Calculated properties

formula, system, method, length of the shortest silicon–silicon bond [Å], d_max(Si–Si) [Å], Si–N bond length to the adsorbate [Å]
adsorbate-free Si(100) with buckled Si-Si dimers in a p(2×2) arrangement, "surface Si atom (bonded to 3 Si, and to N of the adsorbate; 0.3 Å below the adsorbate-free surface's top heavy atom; one of 2 alike) beside intact adsorbed Al(NMe2)3, coverage 0.85 per nm²", r2SCAN+rVV10, 2.36, 2.41, 1.89